| compound | case | functional | remark | vertical transition level for charge -3 to -2 above the VBM of 4H-SiC [eV] | reorganisation energy released in charge state -2 after vertical charge transition from -3 [eV] | offset ΔQ of the potential energy minima in the configuration coordinate diagram, -2/-3 [amu^½ Å] |
|---|---|---|---|---|---|---|
| near-interface V_Si at the polar faces of 4H-SiC under nitrided SiO2 | 1.3 Å into the 4H-SiC from interface 2, the C face, (000-1), of 4H-SiC against nitrided SiO2, at a site bonded to 2 C + 2 N | DFT-HSE06 | one site in one model; one charge is only metastable; includes a wider rearrangement of the stack; this method missed its lab check; includes rebonding | 2.25 | 1.28 | 10.7 |